First-principles data

[PBEsol] Sc3C [R-3m]: E_form = -0.30 eV per atom
[r²SCAN] Cd2Zn6SeS5Te2 [Cm]: E_form = -0.76 eV per atom
[r²SCAN] Y2Sb [I4/mmm]: E_form = -0.96 eV per atom
[r²SCAN] Sn2STe [Pmc2_1]: E_form = -0.34 eV per atom
[r²SCAN] Sr2ZnSb2 [Cmc2_1]: E_form = -1.00 eV per atom
[WC] CrRu3Al2 [Cmmm] (remark: doubtful: it includes the strain energy of another functional's geometry): E_form = -0.46 eV per atom
[MACE-MPA-0 (machine-learned potential)] YNiIn [P-62m]: E_form = -0.52 eV per atom
[PET-OMAD-S (machine-learned potential)] CaAg2GeS4 [I222]: E_form = -0.71 eV per atom